crystal	symmetry	system	functional	work function [eV]
AuBa2La (1 1 0) surface	P4mm	film thickness 11.1 Å	WC	1.15
IrPt2S6	C2/m	two-dimensional structure, 2-layer stack	r2SCAN+D3(BJ)	6.24